When hexagonal NiSiTi (P$\bar{6}$2m, no. 189) is calculated with r2SCAN meta-GGA, the mean formation energy of a set of vacancies is 1.89 eV.